Computed values

interstitial Sr in organosilicate glass (SiCOH) with CH2 making up a quarter of the inter-silicon bridges, net charge +1, Fermi energy at midgap, cell average over ground-state sites by HSE06 on r²SCAN geometries (remark: not checked against measurements; the glass is a bond-switching model) -> E_sol vs. isolated Sr atom -1.68 eV
CuAl2 (copper dialuminide) (I4/mcm), W_Al, element-rich limits at μ_i = μ_i(pure element) or where a vacancy formation energy reaches zero, other compounds neglected by PBEsol on r²SCAN geometries (remark: not checked against measurements) -> defect formation energy of dissolved W, Cu-rich chemical potentials, bulk W reference 1.10 eV, defect formation energy of dissolved W, Al-rich chemical potentials, bulk W reference 1.36 eV